We ran HSE12s on the (001) surface of titanium vanadium carbide (Ti2V2C3) [C2/m] (t_film = 14.8 Å) and found that its spin polarization near the Fermi level is 38.18 % and its maximum spin magnetic moment on a single atom is 1.269 μ_B.

We ran DFT-r2SCAN on neutral Pd(Cm) in CmPd3 [Pm-3m] (32 atoms/cell) and found that its spin polarization near the Fermi level is 0.31 %, its M_tot per cell is 7.433 μ_B and its maximum spin magnetic moment on a single atom is 6.763 μ_B.

When the (11-20) surface of CoCu2Al4 [R-3m] (5.5 Å film) is calculated with DFT-PBEsol (remark: doubtful), the spin polarization near the Fermi level is -19.37 %.

We ran DFT-PBEsol on manganese cobalt silicide (MnCo2Si) [P4/mmm] (remark: doubtful: the average over energy may be far from the value at the Fermi level itself, and can even change the other way) and found that its spin polarization near the Fermi level is 51.78 %.

When the (100) surface of Co2PdNi intermetallic [I-4m2] (t_film = 3.6 Å) is calculated with DFT-PBEsol (remark: doubtful), the spin polarization near the Fermi level is -71.88 %.

When a neutral Mn-on-As antisite in CsMnAs [P4/nmm] (24-atom cell) is calculated with DFT-PBEsol, the spin polarization near the Fermi level is 2.89 %, the M_tot per cell is 5.274 μ_B and the maximum spin magnetic moment on a single atom is 3.468 μ_B.

When the (100) surface of TaFePt2 intermetallic [I4/mmm] (t_film = 3.8 Å) is calculated with DFT-PBEsol (remark: doubtful), the spin polarization near the Fermi level is 10.04 %.

We ran rVV10 on neutral Va(S) (site 6 of 8) in vanadium molybdenum tantalum sulfide (VMo2TaS8) [P3m1] (36 atoms/cell) (remark: doubtful) and found that its spin polarization near the Fermi level is -16.01 % and its M_tot per cell is 3.692 μ_B.

We ran DFT-r2SCAN on a (110) film of Mg2ZrTi (about 8 Å thick, with Li for the outermost Mg) and found that its spin polarization near the Fermi level is 17.26 % and its maximum spin magnetic moment on a single atom is 1.010 μ_B.

When Ga substituting for Sn in EuCdSn [P63mc] (1 in 12) is calculated with DFT-PBEsol, the spin polarization near the Fermi level is 94.98 %, the M_tot per cell is 83.48 μ_B and the maximum spin magnetic moment on a single atom is 6.847 μ_B.

We ran DFT-r2SCAN on Ge(Al) in scandium vanadium aluminum oxide (ScV2AlO6) [R3] (1 in every 4 substituted) and found that its spin polarization near the Fermi level is 100 %, its M_tot per cell is 17 μ_B and its maximum spin magnetic moment on a single atom is 1.794 μ_B.

When Ti(Hf) in HfPd3 intermetallic [Pm-3m] (1 in every 8 substituted) is calculated with DFT-HSE06 (remark: doubtful: the run may have ended in a false, metastable or unconverged electronic or spin state), the spin polarization near the Fermi level is 57.75 %, the M_tot per cell is 0.903 μ_B and the maximum spin magnetic moment on a single atom is 0.884 μ_B.

We ran DFT-PBEsol on the (010) surface of CoCu3 intermetallic [C2/m] (t_film = 4.9 Å) (remark: doubtful) and found that its spin polarization near the Fermi level is -55.37 %.

When the (100) surface of RuIr2Co intermetallic [I4/mmm] (t_film = 5.6 Å) is calculated with DFT-HSE06, the spin polarization near the Fermi level is -17.22 % and the maximum spin magnetic moment on a single atom is 2.355 μ_B.

We ran DFT-r2SCAN on a neutral Co-on-Zr antisite (next to 8 Co and 6 Zr) in Zr3Co2Zn [P4/mmm] (24-atom cell) and found that its spin polarization near the Fermi level is 38.84 % and its maximum spin magnetic moment on a single atom is 2.156 μ_B.

We ran DFT-HSE06 on Ni3In [P63/mmc] (remark: doubtful: the average over energy may be far from the value at the Fermi level itself, and can even change the other way) and found that its spin polarization near the Fermi level is -34.77 %.

We ran DFT-PBEsol on RhNi3Pt [Cm] and found that its spin polarization near the Fermi level is -24.13 %, its maximum spin magnetic moment on a single atom is 0.655 μ_B and its ΔE_mix vs. I4/m RhNi4 and I4/m RhPt4 is -30.48 meV atom⁻¹.

We ran DFT-r2SCAN on the (110) surface of Fe2CoPt2Ni intermetallic [P4mm] (t_film = 7.5 Å) (remark: doubtful) and found that its spin polarization near the Fermi level is -67.52 %.

When Pt(Ni) (site 1 of 2) in T′-La4Ni3O8 (1 in every 6 substituted) is calculated with SOGGA11 (remark: doubtful), the spin polarization near the Fermi level is -32.64 %.

When Cu substituting for Cr in WCrMn4 [F-43m] (1 in 4) is calculated with HISS, the spin polarization near the Fermi level is 41.04 %, the M_tot per cell is 57 μ_B and the maximum spin magnetic moment on a single atom is 3.451 μ_B.

We ran r2SCAN+D3(BJ) on neutral V(Br) in hafnium titanium bromide (HfTiBr6) [P-31m] (24 atoms/cell) (remark: doubtful) and found that its spin polarization near the Fermi level is 27.11 %.

When the (100) surface of CaMnFeSi2 [I-4m2] (7.7 Å film) is calculated with v2-sregTM (remark: doubtful), the spin polarization near the Fermi level is 21.62 %.

When gadolinium telluride (GdTe2) [P4/nmm] is calculated with DFT-r2SCAN, the spin polarization near the Fermi level is 1.25 % and the maximum spin magnetic moment on a single atom is 6.775 μ_B.

When a (001) thin film of Co3PtNi2 intermetallic (roughly 10 Å in thickness, outermost Co sites occupied by Ru) is calculated with DFT-r2SCAN, the spin polarization near the Fermi level is -56.91 % and the maximum spin magnetic moment on a single atom is 2.019 μ_B.

When Au(Cu) (next to 4 Cr and 8 Pt) in CrPt4Cu3 intermetallic [C2/m] (1 in every 12 substituted) is calculated with DFT-HSE06 (remark: doubtful: the average over energy may be far from the value at the Fermi level itself, and can even change the other way), the spin polarization near the Fermi level is 16.44 %.

When neutral Va(O) (site 2 of 4) in hafnium titanium vanadium oxide (HfTiV2O8) [Imm2] (36 atoms/cell) is calculated with DFT-r2SCAN, the spin polarization near the Fermi level is 99.77 %, the M_tot per cell is 8 μ_B and the maximum spin magnetic moment on a single atom is 1.272 μ_B.

We ran DFT-HSE06 on the (100) surface of CaCoMnGe2 [I-4m2] (5.9 Å film) (remark: doubtful) and found that its spin polarization near the Fermi level is 46.29 %.

We ran r2SCAN+rVV10 on a neutral V-on-Sc antisite in ScVF6 [Fm-3m] (32-atom cell) (remark: doubtful: the run may have ended in a false, metastable or unconverged electronic or spin state) and found that its spin polarization near the Fermi level is 100 %.

We ran HISS on the (110) surface of HfMnIrRh intermetallic [F-43m] (t_film = 6.6 Å) (remark: doubtful) and found that its spin polarization near the Fermi level is -49.72 %.

When Sb(S) (next to 1 Cu and 3 Ti) in copper titanium chromium sulfide (Cu2Ti3CrS8) [R-3m] (1 in every 16 substituted) is calculated with DFT-r2SCAN (remark: not the ground state; doubtful), the spin polarization near the Fermi level is 11.09 % and the M_tot per cell is 6.174 μ_B.

When the (110) surface of MnCoPtAl intermetallic [F-43m] (t_film = 4.2 Å) is calculated with DFT-PBEsol (remark: doubtful), the spin polarization near the Fermi level is -16.45 %.

When nickel aluminum oxide (NiAl2O4) [Fd-3m] is calculated with GAM, the spin polarization near the Fermi level is -100 % and the maximum spin magnetic moment on a single atom is 1.540 μ_B.